When MgAuPdZn (space group F-43m) is calculated with DFT-HSE06, the calculated VBM–CBM gap is 0.00 eV.
When HfZrSnSe5Te (space group Cm) is calculated with r2SCAN+D3(BJ), the mean Hf–neighbor distance (6 nearest neighbors) is 2.680 Å and the mean Zr–neighbor distance (6 nearest neighbors) is 2.737 Å.
We ran DFT-PBEsol on Ta2BeCo3 (space group R-3m) and found that its frequency of the lowest Γ-point optical mode (negative values denote imaginary frequencies) is 59.23 cm^-1.
We ran DFT-HSE06 on Cd3Zn3SeTe5 (space group P3m1) (+3% uniaxial deformation along [0001]) and found that its calculated direct band gap is 1.032 eV, its energy relative to the unstrained structure is 6.106 meV per atom and its stress along the uniaxial loading direction (positive for tension) is 2.113 GPa.
When K2LiScI2Br4 (space group I4/m) (+1.5% (110) biaxial strain) is calculated with DFT-r2SCAN, the frequency of the lowest Γ-point optical mode (negative values denote imaginary frequencies) is 10.39 cm^-1, the one-third of the trace of the high-frequency dielectric tensor is 3.421 and the directionally averaged long-wavelength refractive index is 1.849.
We ran WC on Hf2Zr2CN3 (space group P-3m1) and found that its mean atomic volume is 11.9 Å³ per atom.
We ran DFT-r2SCAN on SrIrPdGa2 (space group I-4m2) and found that its phonon-limited in-plane resistivity ρ_ab at 300 K is 29.21 uOhm cm, its c-axis electron-phonon resistivity at 300 K is 15.44 uOhm cm, its λ is 0.327 and its mean free path of electrons at 300 K is 7.568 nm.
We ran DFT-PBEsol on ordered SnSe0.8Te0.2 (space group I4/mmm) and found that its bulk modulus is 53 GPa.